Computed values

Calculations on titanium bismuth aluminum oxide (TiBi₂AlO₆) (R3, no. 146) with r2SCAN yield a bulk modulus K of 115 GPa.